Relaxed structures from a DFT study of OH2 on S's site in free-standing monolayer 2H-MoS2

They can include metastable forms and reference structures, such as a clean host or a free molecule. Learned potentials proposed many of the starting structures, and made any amorphous part.

A slab (H2Mo36OS71), relaxed in HSE06:
110
Lattice="18.902 0 0 -9.451 16.3696 0 0 0 19" pbc="T T F"
S 3.189 1.799 7.319
S 1.577 4.589 7.32
S -0.015 1.81 7.417
S 6.317 1.816 7.374
S 9.46 1.82 7.396
S 12.612 1.824 7.411
S -1.594 4.486 7.437
S 14.183 4.548 7.43
S 4.738 4.554 7.369
S 7.888 4.55 7.392
S 11.036 4.551 7.413
S -3.153 7.252 7.428
S -0.011 7.274 7.391
S 3.156 7.29 7.374
S 6.309 7.283 7.392
S 9.459 7.28 7.411
S 12.605 7.275 7.424
S -4.731 10 7.421
S -1.583 9.998 7.406
S 1.574 10.008 7.391
S 4.732 10.01 7.396
S 7.884 10.009 7.413
S 11.028 10.006 7.424
S -6.322 12.741 7.428
S -3.158 12.727 7.406
S 0 12.731 7.396
S 3.157 12.737 7.399
S 6.31 12.737 7.411
S 9.455 12.736 7.43
S -7.937 15.474 7.435
S -4.731 15.45 7.39
S -1.571 15.456 7.39
S 1.584 15.463 7.399
S 4.743 15.47 7.413
S 7.918 15.481 7.45
S 15.791 1.844 7.451
Mo 1.612 2.748 8.793
Mo 3.142 0.012 8.922
Mo 6.301 0.003 8.929
Mo 9.452 0 8.941
Mo 4.73 2.726 8.903
Mo 7.877 2.727 8.936
Mo 0.006 5.442 8.924
Mo 3.151 5.46 8.903
Mo 6.303 5.458 8.929
Mo 1.578 8.182 8.93
Mo 4.725 8.185 8.936
Mo 0.001 10.912 8.944
Mo 3.151 10.913 8.942
Mo -1.576 13.642 8.944
Mo 1.577 13.642 8.944
Mo 12.606 0.001 8.955
Mo 15.76 0.004 8.975
Mo 0.009 0.054 9.013
Mo -1.524 2.707 9.015
Mo 11.027 2.727 8.955
Mo 14.169 2.735 8.975
Mo 15.753 5.438 8.989
Mo 9.452 5.456 8.953
Mo 12.603 5.456 8.972
Mo -4.723 8.181 8.972
Mo -1.572 8.179 8.955
Mo 7.877 8.185 8.953
Mo 11.027 8.185 8.968
Mo -6.303 10.917 8.971
Mo -3.151 10.912 8.959
Mo 6.3 10.913 8.955
Mo 9.452 10.914 8.972
Mo -4.729 13.646 8.955
Mo 4.729 13.644 8.955
Mo 7.878 13.631 8.974
Mo 11.011 13.651 8.988
S 3.096 1.841 10.437
S 1.569 4.487 10.437
S 6.286 1.823 10.473
S 9.442 1.816 10.491
S 12.588 1.813 10.51
S 15.733 1.819 10.517
S -1.525 4.544 10.524
S 4.716 4.541 10.456
S 7.866 4.543 10.487
S 11.017 4.543 10.507
S 14.168 4.545 10.531
S -3.139 7.274 10.516
S 0.015 7.259 10.48
S 3.147 7.259 10.473
S 6.293 7.268 10.487
S 9.445 7.271 10.505
S 12.601 7.276 10.519
S -4.721 10.006 10.514
S -1.567 10.002 10.5
S 1.578 9.996 10.485
S 4.719 9.996 10.491
S 7.868 9.997 10.507
S 11.027 10.002 10.519
S -6.296 12.742 10.516
S -3.147 12.739 10.499
S 0.001 12.732 10.49
S 3.147 12.729 10.493
S 6.29 12.723 10.51
S 9.446 12.726 10.53
S 7.869 15.444 10.516
S -7.852 15.506 10.523
S -4.731 15.48 10.479
S -1.58 15.465 10.485
S 1.571 15.458 10.493
S 4.721 15.457 10.509
O -0.358 1.619 10.843
H 0.482 2.099 10.994
H -0.793 1.377 11.681

A slab (H2Mo36OS71, charge -1, net moment 1 μB), relaxed in HSE06:
110
Lattice="18.902 0 0 -9.451 16.3696 0 0 0 19" pbc="T T F"
S 3.231 1.757 7.478
S 6.34 1.793 7.525
S 7.902 4.549 7.537
S 4.744 4.562 7.51
S 1.562 4.652 7.484
S 3.15 7.321 7.534
S 6.316 7.294 7.542
S 9.469 1.807 7.55
S 12.614 1.815 7.579
S 15.773 1.823 7.646
S -0.005 1.878 7.64
S 11.051 4.551 7.576
S 14.198 4.552 7.619
S -3.147 7.255 7.634
S -0.025 7.269 7.601
S 9.473 7.286 7.575
S 12.619 7.277 7.61
S -4.727 9.999 7.624
S -1.59 9.991 7.609
S 1.559 10.006 7.573
S 4.726 10.019 7.559
S 7.889 10.014 7.583
S 11.043 10.007 7.613
S -6.32 12.737 7.627
S -3.168 12.719 7.607
S -0.013 12.719 7.581
S 3.146 12.729 7.571
S 6.306 12.732 7.579
S 9.464 12.727 7.624
S -4.753 15.435 7.59
S -1.58 15.437 7.565
S 1.575 15.447 7.565
S 4.734 15.454 7.583
S -1.593 4.485 7.665
S -7.985 15.485 7.686
S 7.934 15.482 7.682
Mo 4.764 2.724 9.047
Mo 1.726 2.81 8.973
Mo 3.144 0.019 9.129
Mo 7.89 2.723 9.083
Mo 11.025 2.722 9.113
Mo 0.01 5.445 9.143
Mo 3.165 5.492 9.054
Mo 6.313 5.461 9.069
Mo 9.458 5.455 9.107
Mo 1.578 8.188 9.116
Mo 4.73 8.194 9.092
Mo 7.88 8.183 9.112
Mo 11.033 8.181 9.147
Mo -0.004 10.908 9.137
Mo 3.145 10.908 9.114
Mo 6.291 10.911 9.122
Mo -1.578 13.635 9.132
Mo 1.568 13.633 9.118
Mo 4.717 13.63 9.127
Mo -3.148 16.364 9.104
Mo -0.003 16.362 9.106
Mo 3.141 16.357 9.121
Mo 14.156 2.727 9.155
Mo 17.313 2.678 9.249
Mo -3.144 5.445 9.193
Mo 12.606 5.454 9.15
Mo -4.721 8.179 9.172
Mo -1.574 8.18 9.165
Mo -6.295 10.916 9.173
Mo -3.15 10.908 9.164
Mo 9.454 10.901 9.155
Mo -4.733 13.64 9.159
Mo 7.868 13.579 9.16
Mo 11.014 13.612 9.195
Mo 6.27 16.35 9.165
Mo -0.065 0.172 9.262
H 0.911 2.259 10.275
S 6.308 1.83 10.626
S 9.441 1.814 10.648
S 3.182 1.866 10.601
S 1.635 4.534 10.608
S 4.736 4.549 10.594
S 7.868 4.542 10.631
S 3.168 7.271 10.638
S 6.297 7.262 10.636
S 12.567 1.803 10.675
S 15.651 1.789 10.721
S -1.542 4.533 10.735
S 11.011 4.536 10.669
S 14.159 4.539 10.717
S -3.143 7.276 10.726
S 0.026 7.267 10.687
S 9.44 7.263 10.667
S 12.594 7.267 10.705
S -4.721 10.002 10.719
S -1.564 10.005 10.705
S 1.582 9.997 10.671
S 4.719 9.992 10.658
S 7.86 9.984 10.676
S 11.025 9.989 10.706
S -6.292 12.735 10.732
S -3.144 12.74 10.699
S 0.001 12.732 10.677
S 3.139 12.72 10.666
S 6.272 12.704 10.692
S 9.438 12.7 10.72
S 4.691 15.435 10.688
S 7.826 15.399 10.725
S -7.9 15.52 10.721
S -4.728 15.486 10.674
S -1.579 15.467 10.661
S 1.561 15.452 10.662
O -0.532 1.609 10.795
H 17.825 1.281 11.522

A slab (H2Mo36OS71), relaxed in HSE06:
110
Lattice="18.902 0 0 -9.451 16.3696 0 0 0 19" pbc="T T F"
S 3.226 1.768 7.524
S 1.567 4.643 7.524
S 4.749 4.563 7.545
S 6.339 1.801 7.561
S 9.466 1.814 7.581
S 12.606 1.822 7.605
S 7.902 4.555 7.568
S 11.048 4.557 7.603
S 14.195 4.552 7.646
S -0.025 7.266 7.627
S 3.151 7.322 7.56
S 6.318 7.299 7.567
S 9.473 7.291 7.599
S 12.616 7.281 7.634
S -4.732 10.003 7.648
S -1.593 9.994 7.633
S 1.557 10.008 7.596
S 4.726 10.023 7.581
S 7.893 10.022 7.603
S 11.036 10.017 7.634
S -3.171 12.726 7.633
S -0.018 12.725 7.606
S 3.139 12.732 7.591
S 6.303 12.739 7.604
S 9.462 12.749 7.646
S -4.749 15.448 7.627
S -1.583 15.447 7.596
S 1.567 15.455 7.591
S 4.717 15.458 7.602
S 0.005 1.825 7.746
S 15.762 1.832 7.664
S -1.588 4.478 7.689
S -3.149 7.253 7.658
S -6.322 12.749 7.657
S -7.945 15.488 7.689
S 7.89 15.467 7.664
Mo 1.736 2.824 9.038
Mo 6.304 0.004 9.14
Mo 4.768 2.729 9.087
Mo 7.89 2.732 9.117
Mo 11.022 2.729 9.143
Mo 3.169 5.497 9.087
Mo 6.317 5.469 9.1
Mo 9.459 5.462 9.136
Mo 1.578 8.19 9.14
Mo 4.733 8.2 9.117
Mo 7.882 8.193 9.136
Mo 3.144 10.913 9.136
Mo 6.297 10.914 9.142
Mo 1.564 13.638 9.143
Mo 4.71 13.635 9.146
Mo -0.006 16.368 9.136
Mo 3.134 16.364 9.147
Mo 3.141 0.022 9.173
Mo 14.15 2.725 9.183
Mo -3.141 5.439 9.218
Mo 0.012 5.442 9.173
Mo 12.604 5.459 9.177
Mo -4.724 8.181 9.196
Mo -1.577 8.181 9.188
Mo 11.03 8.19 9.171
Mo -6.305 10.921 9.195
Mo -3.155 10.914 9.187
Mo -0.007 10.911 9.16
Mo 9.452 10.918 9.177
Mo -4.733 13.646 9.188
Mo -1.583 13.641 9.16
Mo 7.858 13.625 9.183
Mo -7.889 13.663 9.218
Mo 6.265 16.352 9.178
Mo 18.834 0.004 9.272
Mo 17.294 2.671 9.272
H 0.924 2.356 10.374
S 4.742 4.56 10.63
O -0.492 1.537 10.716
S 6.314 1.838 10.666
S 9.442 1.821 10.68
S 12.562 1.807 10.705
S 15.654 1.789 10.748
S 3.19 1.875 10.652
S 11.011 4.544 10.699
S 14.158 4.542 10.742
S 1.641 4.558 10.652
S 7.872 4.553 10.664
S -3.145 7.274 10.748
S 0.023 7.271 10.711
S 3.171 7.282 10.666
S 6.301 7.274 10.663
S 9.441 7.273 10.694
S 12.592 7.274 10.73
S -4.726 10.006 10.74
S -1.568 10.007 10.727
S 1.581 10.001 10.694
S 4.72 9.999 10.68
S 7.862 9.996 10.698
S 11.018 10.001 10.73
S -6.301 12.742 10.748
S -3.146 12.741 10.727
S -0.001 12.734 10.702
S 3.136 12.723 10.69
S 6.268 12.708 10.705
S 9.434 12.723 10.741
S 4.683 15.439 10.708
S 7.799 15.395 10.747
S -4.72 15.487 10.711
S -1.577 15.471 10.694
S 1.558 15.456 10.69
S -1.54 4.524 10.761
S -7.881 15.506 10.761
H 17.895 1.24 11.476

A slab (H2Mo36OS71, charge -2), relaxed in HSE06:
110
Lattice="18.902 0 0 -9.451 16.3696 0 0 0 19" pbc="T T F"
S 3.237 1.752 7.43
S 1.558 4.66 7.429
S 0.044 1.847 7.485
S 6.34 1.796 7.493
S 9.472 1.812 7.523
S 4.746 4.561 7.465
S 7.902 4.552 7.506
S 3.148 7.326 7.493
S 6.316 7.3 7.505
S 9.474 7.291 7.546
S 1.556 10.013 7.535
S 4.727 10.03 7.522
S -0.013 12.728 7.55
S 3.147 12.741 7.54
S 6.31 12.75 7.549
S -1.579 15.443 7.536
S 1.578 15.457 7.54
S 12.62 1.823 7.55
S 11.049 4.556 7.551
S 14.187 4.565 7.593
S -3.15 7.258 7.598
S -0.036 7.268 7.555
S 12.62 7.291 7.584
S -4.724 10.007 7.595
S -1.592 9.996 7.578
S 7.893 10.023 7.55
S 11.047 10.016 7.584
S -6.318 12.745 7.598
S -3.167 12.726 7.579
S 9.469 12.736 7.592
S -4.752 15.437 7.556
S 4.743 15.474 7.561
S 15.811 1.851 7.653
S -1.606 4.416 7.668
S -8.007 15.503 7.668
S 7.931 15.5 7.652
Mo 1.703 2.806 8.899
Mo 4.757 2.727 9.006
Mo 3.163 5.489 9.006
Mo 6.309 5.464 9.031
Mo 3.142 0.024 9.089
Mo 6.3 -0.001 9.072
Mo 7.887 2.728 9.052
Mo 11.027 2.722 9.086
Mo 14.132 2.763 9.13
Mo 0.014 5.442 9.089
Mo 9.453 5.46 9.077
Mo 12.6 5.469 9.123
Mo -4.713 8.192 9.145
Mo -1.576 8.18 9.13
Mo 1.571 8.189 9.072
Mo 4.728 8.199 9.052
Mo 7.878 8.189 9.077
Mo 11.032 8.191 9.118
Mo -6.291 10.925 9.145
Mo -3.15 10.916 9.134
Mo -0.004 10.915 9.102
Mo 3.144 10.914 9.077
Mo 6.294 10.921 9.086
Mo 9.458 10.91 9.123
Mo -4.733 13.648 9.13
Mo -1.578 13.642 9.103
Mo 1.567 13.64 9.088
Mo 4.718 13.642 9.098
Mo 7.881 13.59 9.13
Mo -0.005 16.368 9.078
Mo 3.144 16.367 9.098
Mo 6.277 16.359 9.148
Mo -0.097 0.238 9.228
Mo -1.42 2.529 9.228
Mo 15.727 5.463 9.166
Mo 11.017 13.621 9.165
H 0.82 2.299 10.175
S 3.158 1.875 10.549
S 1.625 4.531 10.549
S 6.299 1.836 10.591
S 9.44 1.82 10.619
S 7.861 4.548 10.597
S 11.006 4.543 10.641
S 4.727 4.551 10.552
S 0.023 7.255 10.642
S 3.162 7.27 10.591
S 6.291 7.267 10.597
S 9.437 7.27 10.635
S 1.581 9.996 10.631
S 4.719 9.997 10.618
S 7.86 9.993 10.64
S 0.002 12.736 10.645
S 3.139 12.725 10.633
S -4.735 15.495 10.642
S -1.582 15.473 10.631
S 1.561 15.459 10.633
S 12.573 1.811 10.656
S 15.661 1.811 10.711
S -1.527 4.469 10.671
S 14.15 4.556 10.69
S -3.137 7.282 10.704
S 12.595 7.282 10.676
S -4.717 10.012 10.691
S -1.561 10.006 10.669
S 11.026 9.999 10.676
S -6.291 12.744 10.704
S -3.143 12.747 10.669
S 6.277 12.715 10.656
S 9.442 12.709 10.689
S 4.697 15.446 10.664
S 7.821 15.389 10.71
S -7.922 15.544 10.671
O -0.513 1.525 10.889
H 17.794 1.181 11.571

A slab (H2Mo36OS71, charge +2), relaxed in rev-vdW-DF2:
110
Lattice="19.0201 0 0 -9.5101 16.4719 0 0 0 19" pbc="T T F"
S -0.009 1.838 7.267
S 6.348 1.841 7.326
S 9.511 1.837 7.322
S 12.677 1.839 7.313
S 15.838 1.851 7.289
S -1.609 4.576 7.298
S 1.594 4.564 7.318
S 4.766 4.587 7.334
S 7.928 4.583 7.332
S 11.091 4.583 7.322
S 14.254 4.584 7.316
S -3.181 7.319 7.318
S -0.005 7.316 7.316
S 3.173 7.308 7.334
S 6.345 7.324 7.332
S 9.509 7.323 7.329
S 12.673 7.324 7.324
S -4.764 10.064 7.324
S -1.591 10.061 7.318
S 1.585 10.058 7.32
S 4.757 10.06 7.326
S 7.927 10.064 7.328
S 11.091 10.063 7.328
S -6.35 12.807 7.331
S -3.178 12.806 7.322
S -0.004 12.809 7.317
S 3.172 12.808 7.316
S 6.347 12.807 7.32
S 9.51 12.802 7.328
S -7.942 15.539 7.312
S -4.762 15.548 7.322
S 7.942 15.545 7.3
S -1.592 15.56 7.322
S 1.583 15.56 7.313
S 4.756 15.558 7.304
S 3.169 1.849 7.366
Mo 17.426 2.743 8.84
Mo -0.007 0.017 8.854
Mo 6.331 0.004 8.892
Mo 9.51 0.004 8.887
Mo 12.685 0.006 8.877
Mo 15.864 0.012 8.858
Mo 7.933 2.749 8.9
Mo 1.521 2.759 8.88
Mo 4.797 2.774 8.91
Mo 11.098 2.751 8.889
Mo 14.266 2.751 8.882
Mo -0.008 5.475 8.877
Mo 3.164 5.477 8.908
Mo 6.346 5.501 8.907
Mo 9.513 5.495 8.899
Mo 12.676 5.494 8.893
Mo 15.843 5.488 8.888
Mo -1.593 8.228 8.886
Mo 1.58 8.226 8.891
Mo 4.756 8.232 8.9
Mo 7.927 8.238 8.901
Mo 11.093 8.236 8.898
Mo 14.26 8.233 8.893
Mo -3.175 10.976 8.89
Mo -0.003 10.976 8.886
Mo 3.17 10.978 8.889
Mo 6.342 10.981 8.894
Mo 9.508 10.978 8.9
Mo 12.674 10.977 8.899
Mo -4.76 13.72 8.896
Mo -1.59 13.725 8.887
Mo 1.585 13.728 8.882
Mo 4.761 13.73 8.88
Mo 7.929 13.73 8.892
Mo 11.083 13.725 8.903
Mo -6.356 16.435 8.895
O -0.046 1.834 10.046
S 3.16 1.833 10.362
S 15.871 1.834 10.431
S -1.589 4.543 10.438
S 1.591 15.559 10.449
S 4.77 15.569 10.438
S 7.934 15.587 10.437
S 6.366 1.828 10.472
S 9.523 1.829 10.461
S 12.686 1.831 10.452
S 1.548 4.566 10.465
S 4.769 4.598 10.481
S 7.937 4.581 10.472
S 11.098 4.576 10.465
S 14.26 4.575 10.458
S -3.174 7.316 10.459
S -0.011 7.308 10.452
S 3.163 7.319 10.467
S 6.344 7.332 10.474
S 9.512 7.323 10.47
S 12.679 7.32 10.466
S -4.757 10.062 10.463
S -1.587 10.059 10.455
S 1.581 10.062 10.456
S 4.752 10.069 10.463
S 7.922 10.068 10.469
S 11.093 10.063 10.47
S -6.346 12.805 10.468
S -3.169 12.803 10.459
S 0 12.81 10.452
S 3.172 12.816 10.45
S 6.338 12.818 10.457
S 9.5 12.805 10.469
S -4.755 15.541 10.464
S -7.968 15.568 10.455
S -1.585 15.556 10.455
H -0.099 1.848 11.024
H 3.177 1.825 11.733

A slab (H2Mo36OS71, charge +1, net moment 1 μB), relaxed in rev-vdW-DF2:
110
Lattice="19.0201 0 0 -9.5101 16.4719 0 0 0 19" pbc="T T F"
S 0.006 1.83 7.36
S 3.16 1.838 7.442
S 6.352 1.831 7.39
S 9.514 1.831 7.405
S 12.682 1.835 7.403
S 15.848 1.847 7.384
S -1.599 4.568 7.392
S 1.6 4.552 7.412
S 4.762 4.595 7.39
S 7.93 4.58 7.404
S 11.097 4.578 7.406
S 14.261 4.579 7.408
S -3.175 7.316 7.413
S -0.001 7.312 7.409
S 3.17 7.31 7.415
S 6.343 7.328 7.406
S 9.512 7.324 7.409
S 12.679 7.322 7.412
S -4.759 10.066 7.419
S -1.59 10.063 7.415
S 1.583 10.06 7.413
S 4.755 10.063 7.411
S 7.926 10.066 7.411
S 11.095 10.066 7.416
S -6.346 12.813 7.424
S -3.181 12.815 7.423
S -0.007 12.81 7.414
S 3.169 12.809 7.408
S 6.345 12.809 7.409
S 9.51 12.806 7.415
S 7.943 15.545 7.391
S -7.93 15.553 7.417
S -4.779 15.565 7.436
S -1.597 15.56 7.418
S 1.582 15.557 7.406
S 4.756 15.556 7.396
Mo -0.009 0.013 8.947
Mo -1.579 2.736 8.934
Mo 4.783 2.767 8.93
Mo 3.138 0.006 9.021
Mo 6.327 0.011 8.987
Mo 9.509 0.004 8.976
Mo 12.685 0.004 8.968
Mo 15.864 0.009 8.952
Mo 1.551 2.729 8.977
Mo 7.929 2.747 8.971
Mo 11.098 2.748 8.974
Mo 14.271 2.747 8.973
Mo -0.002 5.467 8.967
Mo 3.172 5.474 8.985
Mo 6.345 5.499 8.971
Mo 9.512 5.493 8.975
Mo 12.679 5.491 8.979
Mo 15.85 5.482 8.979
Mo -1.588 8.226 8.979
Mo 1.584 8.226 8.98
Mo 4.756 8.232 8.979
Mo 7.925 8.237 8.979
Mo 11.094 8.235 8.982
Mo 14.263 8.232 8.984
Mo -3.175 10.979 8.986
Mo -0.002 10.977 8.981
Mo 3.17 10.979 8.978
Mo 6.341 10.981 8.979
Mo 9.507 10.978 8.984
Mo 12.675 10.98 8.989
Mo -4.767 13.73 8.996
Mo -1.59 13.728 8.985
Mo 1.585 13.727 8.976
Mo 4.76 13.729 8.971
Mo 7.927 13.73 8.98
Mo 11.083 13.723 8.99
O -0.029 1.826 10.138
S 6.331 1.846 10.538
S 9.512 1.834 10.543
S 12.685 1.83 10.54
S 15.878 1.831 10.523
S -1.578 4.539 10.531
S 1.564 4.553 10.548
S 4.767 4.569 10.537
S 7.927 4.578 10.539
S 11.094 4.575 10.545
S 14.263 4.572 10.546
S -3.17 7.312 10.549
S -0.002 7.301 10.541
S 3.17 7.311 10.547
S 6.342 7.321 10.548
S 9.509 7.319 10.548
S -1.585 10.059 10.549
S 1.585 10.06 10.547
S 4.754 10.064 10.547
S 0.001 12.812 10.547
S 3.173 12.814 10.542
S 6.338 12.815 10.545
S -7.973 15.559 10.55
S -1.588 15.565 10.548
S 1.59 15.561 10.54
S 4.769 15.567 10.529
S 7.932 15.584 10.531
S 12.678 7.318 10.551
S -4.757 10.062 10.555
S 7.921 10.063 10.551
S 11.09 10.061 10.554
S -6.35 12.808 10.561
S -3.172 12.81 10.555
S 9.498 12.804 10.555
S -4.758 15.559 10.565
S 3.03 1.791 10.679
H -0.046 1.82 11.122
H 2.07 1.368 11.64

A slab (H2Mo36OS71), relaxed in rev-vdW-DF2:
110
Lattice="19.0201 0 0 -9.5101 16.4719 0 0 0 19" pbc="T T F"
S 3.244 1.779 7.497
S 6.378 1.811 7.532
S 4.778 4.589 7.517
S 7.952 4.581 7.539
S 1.578 4.665 7.498
S 6.358 7.342 7.54
S 3.173 7.363 7.533
S 9.526 1.824 7.552
S 12.686 1.831 7.576
S 15.863 1.839 7.636
S 11.118 4.583 7.574
S 14.285 4.579 7.618
S -3.167 7.294 7.629
S -0.023 7.309 7.598
S 9.533 7.334 7.57
S 12.695 7.324 7.605
S -4.76 10.063 7.619
S -1.601 10.054 7.603
S 1.569 10.069 7.568
S 4.757 10.083 7.553
S 7.943 10.083 7.575
S 11.106 10.078 7.605
S -6.362 12.828 7.629
S -3.189 12.803 7.603
S -0.016 12.802 7.577
S 3.161 12.81 7.563
S 6.344 12.816 7.576
S 9.523 12.828 7.618
S -4.776 15.543 7.598
S -1.591 15.541 7.567
S 1.579 15.549 7.563
S 4.747 15.552 7.574
S 7.94 15.563 7.637
S 0.009 1.836 7.719
S -1.594 4.502 7.662
S -7.993 15.586 7.662
Mo 1.746 2.838 9.034
Mo 6.345 0.002 9.131
Mo 4.797 2.744 9.08
Mo 7.94 2.747 9.109
Mo 11.092 2.744 9.134
Mo 3.19 5.528 9.08
Mo 6.357 5.501 9.093
Mo 9.519 5.494 9.127
Mo 1.59 8.239 9.132
Mo 4.763 8.248 9.109
Mo 7.932 8.242 9.127
Mo 3.165 10.979 9.128
Mo 6.337 10.98 9.134
Mo 1.576 13.721 9.135
Mo 4.741 13.718 9.139
Mo -0.004 16.468 9.128
Mo 3.155 16.464 9.139
Mo 3.163 0.021 9.164
Mo 14.239 2.741 9.174
Mo -3.158 5.47 9.211
Mo 0.015 5.474 9.165
Mo 12.684 5.491 9.168
Mo -4.752 8.23 9.186
Mo -1.585 8.229 9.18
Mo 11.1 8.239 9.162
Mo -6.344 10.987 9.187
Mo -3.173 10.98 9.178
Mo -0.005 10.977 9.151
Mo 9.512 10.985 9.169
Mo -7.937 13.747 9.211
Mo -4.761 13.73 9.179
Mo -1.591 13.724 9.151
Mo 7.908 13.707 9.175
Mo 6.305 16.451 9.17
Mo 18.954 0.007 9.267
Mo 17.407 2.685 9.267
H 0.915 2.357 10.382
S 4.773 4.586 10.644
O -0.499 1.542 10.746
S 6.354 1.847 10.678
S 9.502 1.83 10.692
S 12.641 1.816 10.717
S 3.212 1.881 10.667
S 1.65 4.586 10.667
S 7.922 4.578 10.676
S 11.081 4.57 10.71
S 0.025 7.315 10.723
S 3.191 7.324 10.679
S 6.341 7.317 10.676
S 9.501 7.316 10.706
S 12.672 7.317 10.741
S -1.576 10.067 10.739
S 1.592 10.061 10.706
S 4.751 10.059 10.692
S 7.913 10.057 10.711
S 11.088 10.061 10.741
S -3.164 12.818 10.738
S 0 12.812 10.714
S 3.157 12.801 10.702
S 6.308 12.785 10.718
S 4.714 15.533 10.721
S -4.747 15.581 10.722
S -1.586 15.565 10.705
S 1.569 15.551 10.702
S 15.752 1.8 10.758
S -1.546 4.549 10.774
S 14.248 4.568 10.753
S -3.163 7.317 10.759
S -4.755 10.066 10.751
S -6.34 12.82 10.759
S 9.495 12.8 10.754
S 7.85 15.487 10.759
S -7.928 15.604 10.774
H 17.979 1.23 11.503

A slab (H2Mo36OS71, charge -1, net moment 1 μB), relaxed in r2SCAN+rVV10:
110
Lattice="19.0338 0 0 -9.5169 16.4837 0 0 0 19" pbc="T T F"
S 3.255 1.78 7.531
S 1.58 4.681 7.531
S 6.387 1.811 7.572
S 9.532 1.826 7.593
S 12.69 1.833 7.615
S 4.78 4.594 7.561
S 7.955 4.586 7.58
S 11.123 4.587 7.615
S -0.023 7.321 7.639
S 6.361 7.348 7.58
S 9.538 7.341 7.611
S 12.702 7.333 7.645
S 3.173 7.377 7.572
S -1.605 10.065 7.643
S 1.567 10.08 7.608
S 4.759 10.093 7.593
S 7.946 10.091 7.615
S 11.113 10.086 7.645
S -3.192 12.813 7.643
S -0.018 12.813 7.618
S 3.157 12.82 7.603
S 6.344 12.825 7.616
S -4.777 15.555 7.639
S -1.593 15.552 7.607
S 1.576 15.56 7.603
S 4.743 15.562 7.611
S 15.861 1.837 7.668
S -1.598 4.514 7.695
S 14.291 4.584 7.656
S -3.171 7.303 7.667
S -4.764 10.073 7.658
S -6.366 12.837 7.667
S 9.527 12.836 7.656
S -7.995 15.595 7.695
S 7.933 15.569 7.668
S 0.027 1.85 7.776
Mo 4.805 2.74 9.107
Mo 7.946 2.75 9.136
Mo 1.787 2.866 9.065
Mo 3.187 5.543 9.107
Mo 6.36 5.506 9.119
Mo 4.766 8.258 9.136
Mo 3.168 0.025 9.189
Mo 6.352 0.001 9.158
Mo 11.098 2.747 9.16
Mo 14.248 2.744 9.199
Mo -3.163 5.477 9.232
Mo 0.016 5.482 9.189
Mo 9.523 5.5 9.154
Mo 12.691 5.497 9.194
Mo -4.757 8.239 9.212
Mo -1.588 8.239 9.205
Mo 7.936 8.249 9.154
Mo 11.107 8.247 9.188
Mo 1.588 8.252 9.159
Mo -6.349 10.996 9.212
Mo -3.178 10.989 9.205
Mo -0.008 10.988 9.178
Mo 3.164 10.99 9.155
Mo 6.339 10.989 9.16
Mo 9.517 10.994 9.194
Mo -4.764 13.741 9.205
Mo -1.594 13.735 9.178
Mo 1.574 13.733 9.161
Mo 4.738 13.729 9.164
Mo 7.912 13.718 9.199
Mo -7.944 13.758 9.232
Mo -0.006 16.48 9.155
Mo 3.153 16.474 9.164
Mo 6.3 16.461 9.193
Mo 17.398 2.692 9.276
Mo 9.442 16.474 9.277
H 0.946 2.38 10.381
O -0.491 1.552 10.711
S 6.363 1.846 10.692
S 9.509 1.833 10.705
S 12.648 1.818 10.727
S 3.224 1.88 10.685
S 1.651 4.603 10.685
S 4.774 4.591 10.653
S 7.926 4.584 10.689
S 11.088 4.574 10.722
S 0.022 7.324 10.734
S 3.191 7.339 10.692
S 6.344 7.323 10.689
S 9.507 7.324 10.719
S 1.59 10.072 10.719
S 4.753 10.07 10.705
S 7.917 10.067 10.722
S -0.002 12.823 10.727
S 3.155 12.812 10.715
S 6.31 12.796 10.728
S 4.714 15.545 10.732
S -4.752 15.593 10.734
S -1.588 15.576 10.719
S 1.567 15.562 10.715
S 15.762 1.801 10.768
S -1.55 4.549 10.777
S 14.259 4.574 10.763
S -3.167 7.322 10.77
S 12.68 7.325 10.753
S -4.759 10.076 10.764
S -1.581 10.077 10.752
S 11.095 10.07 10.753
S -6.348 12.832 10.77
S -3.169 12.828 10.752
S 9.502 12.814 10.763
S 7.852 15.502 10.768
S -7.941 15.618 10.777
H 18.021 1.251 11.469
